A vacancy–Li defect pair (VZn–LiZn) in OZn (charge -1, spin 1, about C1 symmetry, nucleus: Zn with 4 O at 1.90 to 2.02 Å, 3.92 Å from the atom with the most spin) was studied in hybrid DFT (HSE06) (remark: the isotropic part lacks core polarization), where its isotropic ⁶⁷Zn hyperfine coupling a equals -8.52 MHz and its axial ⁶⁷Zn hyperfine coupling b (A∥ = a + 2b) equals -0.87 MHz.